Computed values

| Crystal | System | Functional | Remark | Result |
|---|---|---|---|---|
| amorphous In-Ga oxide (In:Ga = 1:5) | O atom (bonded to 3 Ga; 3.18 Å from the defect) at an O vacancy (charge +2; the missing O was bonded to 3 Ga; nearest metals Ga at 2.1 Å, Ga at 2.4 Å, Ga at 3.0 Å, Ga at 3.1 Å and Ga at 3.6 Å) | HSE06 on r²SCAN geometries | such values missed their lab check; a learned potential made the glass; includes a lasting rearrangement of the glass | ¹⁷O quadrupolar coupling constant C_Q -3.54 MHz |
| InGaZnO4 (amorphous, low density, 5.24 g/cm³) | O atom (bonded to 2 In and 1 Ga; 3.09 Å from the defect) at an O vacancy holding two H (charge 0; as two H on metals; the missing O was bonded to 1 In, 1 Ga and 1 Zn; nearest metals Ga at 1.7 Å, Zn at 2.0 Å, In at 2.6 Å, Zn at 3.0 Å and In at 3.6 Å) | LAK on r²SCAN geometries | such values missed their lab check; a learned potential made the glass; includes a lasting rearrangement of the glass | ¹⁷O quadrupolar coupling constant C_Q 4.85 MHz |
| amorphous 1:2:1 indium-gallium-zinc oxide | O atom (bonded to 2 In, 1 Ga and 1 Zn at 2.00 to 2.19 Å), quenched, defect-free, sample ID 8 | r²SCAN with semicore states | such values missed their lab check; a learned potential made the glass | ¹⁷O quadrupolar coupling constant C_Q 1.77 MHz |
| amorphous Ga-Zn mixed oxide with a molar Ga-to-Zn ratio of 2:1 | O atom (bonded to 2 Ga and 1 Zn; 2.88 Å from the defect) at an O vacancy (charge +2; the missing O was bonded to 3 Ga; nearest metals Ga at 1.7 Å, Ga at 1.9 Å, Ga at 2.5 Å, Ga at 3.3 Å and Zn at 3.3 Å) | DFT-r2SCAN | such values missed their lab check; a learned potential made the glass; includes a lasting rearrangement of the glass | ¹⁷O quadrupolar coupling constant C_Q 4.70 MHz; asymmetry η_Q of the quadrupole coupling tensor 0.36 |
| amorphous In-Zn mixed oxide with a molar In-to-Zn ratio of 2:1 | O atom (bonded to 3 In; 3.44 Å from the defect) at an O vacancy (charge 0; the missing O was bonded to 3 In; nearest metals In at 1.7 Å, In at 2.1 Å, In at 3.4 Å, In at 3.6 Å and In at 3.8 Å) | HSE06 on r²SCAN geometries | such values missed their lab check; a learned potential made the glass; it may ionize in a larger cell | ¹⁷O quadrupolar coupling constant C_Q 4.69 MHz |
| amorphous Ga-Zn mixed oxide with a molar Ga-to-Zn ratio of 1:5 | O atom (bonded to 1 Ga and 3 Zn; 3.51 Å from the defect) at interstitial H (charge +1; as a hydroxyl; nearest metals Ga at 2.4 Å, Zn at 2.4 Å, Zn at 2.5 Å, Ga at 2.6 Å and Zn at 2.7 Å) | DFT-r2SCAN | such values missed their lab check; a learned potential made the glass | ¹⁷O quadrupolar coupling constant C_Q -2.09 MHz; asymmetry η_Q of the quadrupole coupling tensor 0.34 |
| amorphous In-Ga-Zn oxide (In:Ga:Zn = 2:1:2) | O atom (bonded to 1 In and 3 Zn at 1.98 to 2.46 Å), defect-free, quenched sample 7 | r²SCAN with semicore states | such values missed their lab check; a learned potential made the glass | ¹⁷O quadrupolar coupling constant C_Q 4.11 MHz |
| amorphous 1:1:2 indium-gallium-zinc oxide | O atom (bonded to 1 In, 1 Ga and 2 Zn; 3.16 Å from the defect) at an O vacancy holding one H (charge +1; as H on metal; the missing O was bonded to 2 In and 2 Zn; nearest metals Zn at 1.7 Å, In at 2.2 Å, In at 2.5 Å, Zn at 2.7 Å and Ga at 3.2 Å) | HSE06 on r²SCAN geometries | such values missed their lab check; a learned potential made the glass | ¹⁷O quadrupolar coupling constant C_Q 4.18 MHz |
| amorphous In-Zn mixed oxide with a molar In-to-Zn ratio of 1:2 | O atom (bonded to 1 In and 3 Zn at 1.92 to 2.22 Å), quenched, defect-free, sample ID 5 | LAK on r²SCAN geometries | such values missed their lab check; a learned potential made the glass | ¹⁷O quadrupolar coupling constant C_Q 0.92 MHz |
| amorphous In-Ga-Zn oxide (In:Ga:Zn = 2:3:1) | O atom (bonded to 2 In and 1 Ga; 3.22 Å from the defect) at an O vacancy (charge 0; the missing O was bonded to 1 In and 2 Ga; nearest metals Ga at 1.5 Å, In at 1.9 Å, Ga at 2.4 Å, Ga at 3.3 Å and Ga at 3.7 Å) | HSE06 on r²SCAN geometries | such values missed their lab check; a learned potential made the glass | ¹⁷O quadrupolar coupling constant C_Q 5.19 MHz |
| amorphous-phase Ga2O3 | O atom (bonded to 3 Ga at 1.77 to 1.95 Å), quenched, defect-free, sample ID 8 | r²SCAN with semicore states | such values missed their lab check; a learned potential made the glass | ¹⁷O quadrupolar coupling constant C_Q 5.47 MHz |
| amorphous Ga-Zn mixed oxide with a molar Ga-to-Zn ratio of 1:1 | O atom (bonded to 3 Ga and 1 Zn; to 2 Ga and 1 Zn without the defect; 3.86 Å from the defect) at interstitial H (charge +1; as a hydroxyl; nearest metals Ga at 2.4 Å, Ga at 2.4 Å, Zn at 2.5 Å, Zn at 2.6 Å and Zn at 2.9 Å) | HSE06 on r²SCAN geometries | such values missed their lab check; a learned potential made the glass | ¹⁷O quadrupolar coupling constant C_Q 3.42 MHz |
| amorphous In-Ga oxide (In:Ga = 1:2) | O atom (bonded to 1 In and 2 Ga; 3.00 Å from the defect) at an O vacancy (charge 0; the missing O was bonded to 1 In and 3 Ga; nearest metals Ga at 1.6 Å, Ga at 1.7 Å, Ga at 2.3 Å, In at 2.7 Å and Ga at 3.2 Å) | HSE06 on r²SCAN geometries | such values missed their lab check; a learned potential made the glass | ¹⁷O quadrupolar coupling constant C_Q 5.37 MHz |
| amorphous In-Ga-Zn oxide (In:Ga:Zn = 3:2:1) | O atom (bonded to 3 In and 1 Ga; 2.99 Å from the defect) at interstitial H (charge -1; as H on metal; nearest metals In at 1.8 Å, In at 1.9 Å, Ga at 2.9 Å, Ga at 3.0 Å and Ga at 3.1 Å) | HSE06 on r²SCAN geometries | such values missed their lab check; a learned potential made the glass; usually not the lowest form at this charge; includes a lasting rearrangement of the glass | ¹⁷O quadrupolar coupling constant C_Q -2.14 MHz |
| amorphous In-Zn oxide (In:Zn = 5:1) | O atom (bonded to 3 In and 1 Zn; 3.05 Å from the defect) at interstitial H (charge -1; as H on metal; nearest metals In at 1.7 Å, In at 1.8 Å, In at 2.7 Å, Zn at 3.4 Å and Zn at 3.6 Å) | LAK on r²SCAN geometries | such values missed their lab check; a learned potential made the glass; usually not the lowest form at this charge | ¹⁷O quadrupolar coupling constant C_Q 1.75 MHz |
| amorphous In-Zn mixed oxide with a molar In-to-Zn ratio of 1:5 | O atom (bonded to 2 In and 1 Zn; to 2 In and 2 Zn without the defect; 2.51 Å from the defect) at an O vacancy holding two H (charge +2; as one H on metal and a hydroxyl; the missing O was bonded to 2 In and 2 Zn; nearest metals Zn at 1.8 Å, In at 2.4 Å, In at 2.4 Å, Zn at 2.8 Å and Zn at 3.6 Å) | LAK on r²SCAN geometries | such values missed their lab check; a learned potential made the glass | ¹⁷O quadrupolar coupling constant C_Q 5.03 MHz |